Within HSE06, CsRbRhF6 (space group P3m1) is found to have a theoretical E_g^dir of 2.40 eV.